DFT results

Gd2OsO7 in Cmcm by DFT-r2SCAN (remark: or more) -> maximum directional electron effective mass 50 m0, m_h* along the heaviest direction 50 m0
In2Cr6Se5S7 in Imm2 by DFT-r2SCAN -> formation energy per atom -0.90 eV atom⁻¹
ScCo2In in Fm-3m by DFT-r2SCAN -> incompressibility 101 GPa
ThNiSn in Pnma by DFT-r2SCAN -> formation energy per atom -0.59 eV atom⁻¹
Gd3NCl6 in P-1 by r2SCAN+rVV10 -> calculated energy band gap 3.41 eV
BaHPO4·H2O in P21 by r2SCAN+rVV10 -> formation energy per atom -2.15 eV atom⁻¹
CuClF in P21 by DFT-r2SCAN -> magnetic moment 0.00 μB/atom
LiLu2PS2 in P-3m1 by DFT-HSE06 -> calculated energy band gap 1.15 eV
KN3 in P4/mmm by DFT-r2SCAN -> density ρ 1.96 g/cm3, cohesive energy (E_coh) 3.97 eV atom⁻¹ [lab value: KN3 (body-centred tetragonal, I4/mcm): density 2.04 g/cm³]
Rb2AgCrCl6 in P-3m1 by r2SCAN+rVV10 -> highest magnetic moment on any atom 2.72 μ_B, saturation magnetisation μ_0M_s 0.00 T, magnetic energy difference ΔE = E_other − E_FM (lowest-energy other order) -2 meV per magnetic atom
LiBaSb in P-6m2 by DFT-PBE -> magnetic moment 0.00 μB/atom
Cs2LiScBr6 in P-3m1 by DFT-HSE06 -> calculated energy band gap 4.50 eV
Cs2CrPS5 in P21 by r2SCAN+rVV10 -> formation energy per atom -0.94 eV atom⁻¹
hafnon (HfSiO4) by DFT-PBE -> magnetic moment 0.00 μB/atom
Ca5Pd6Ge6 in Im-3m by DFT-r2SCAN -> density ρ 6.27 g/cm3, E_hull (compound itself excluded from the hull) -34 meV atom⁻¹, cohesive energy (E_coh) 4.25 eV atom⁻¹, D(E_F) 0.30 per eV per atom
MnAl2O4 spinel in Fd-3m by DFT-PBE -> magnetic moment 0.00 μB/atom